Computed values

We ran DFT (r2SCAN) on NaLiNd₇Al₃O₁₆ (Cm) (remark: 4f moments left out) and found that its magnetic moment is 0.00 μB per atom.

When BaSr₃In₂O₆Cl₂ (P2₁) is calculated with DFT (r2SCAN), the formation energy is -2.58 eV per atom.

We ran r2SCAN+U on K₂V(PO₄)₂ (P3̄) and found that its bulk modulus is 52 GPa.

When CuCd₂MnS₄ (I4̄2m) is calculated with DFT (r2SCAN), the shear modulus is 12 GPa and the Young's modulus is 33 GPa.